Computed values

Formula; Case; Functional; Remark; QTAIM charge of the attacked Sn center [e]; AIM charge on the departing oxygen atom [e]
amorphous ZnSnO3; reaction Sn-O + H2O → Sn-OH + H-O of one molecule with one Sn-O bond, at one 2.15 Å bond picked for a low transition state, with the attacked Sn bonded to 6 O, and the leaving O to 2 Sn and 1 Zn at angles of 102° and 103° to the bond, before the molecule comes; r²SCAN+rVV10; a learned potential made the glass; 2.49; -1.27